DFT (LDA) gives Cd6SeTe5 (R3) an atomic volume of 32.5 Å³/atom.

OFR2 gives HfNbMo6 (P4/mmm) a N(E) within ~0.2 eV of EF of 0.613 states/eV per atom.